Simulation summary

Within PBE0-D3(BJ)/SMD//B3LYP-D4 with 12 explicit outer waters, [V(H2O)6]³⁺(aq) + F⁻(aq) ⇌ [VF(H2O)5]²⁺(aq) + H2O (remark: the same calculation in ωB97M-V/SMD missed its lab check; the method's mean absolute error on like measurements is 2.2 log units) is found to have a log10 of the complex formation constant at 25 °C of 3.8.

the reaction of [Mn(H2O)6]²⁺ with C3H3N2⁻ in water to give [Mn(C3H4N2)(OH)(H2O)4]⁺ and H2O (ligand, in any protonation state: imidazole) was studied in r2SCAN-D4/SMD//B3LYP-D4 with no outer waters (remark: the same calculation in ωB97M-V/SMD missed its lab check; the method's mean absolute error on like measurements is 8.8 log units), where its log10 of the complex formation constant at 25 °C equals 9.4.

the aqueous equilibrium [Co(H2O)6]²⁺ + C2H2N3⁻ ⇌ [Co(C2H2N3)(H2O)5]⁺ + H2O (ligand, in any protonation state: 1,2,4-triazole) was studied in LC-ωPBE-D3(BJ)/SMD//B3LYP-D4 with no outer waters (remark: the same calculation in ωB97M-V/SMD missed its lab check; the method's mean absolute error on like measurements is 8.8 log units), where its log10 of the complex formation constant at 25 °C equals 10.7.

[In(H2O)6]³⁺ + HS⁻ ⇌ [In(HS)(H2O)5]²⁺ + H2O in water (ligand, in any protonation state: sulfide) was studied in LC-ωPBE-D3(BJ)/SMD//B3LYP-D4 with no outer waters (remark: the same calculation in ωB97M-V/SMD missed its lab check; the method's mean absolute error on like measurements is 8.8 log units), where its log10 of the complex formation constant at 25 °C equals 22.2.